Computed values

When Zn(C2H5)2 on Rh(111) with 15.9 preadsorbed Zn atoms per nm² (supercell area of 1.01 nm²) is calculated with RPBE//rev-vdW-DF2 (remark: the same calculation in rev-vdW-DF2 missed its lab check on clean surfaces), the E_ads (negative if bound) is 0.48 eV.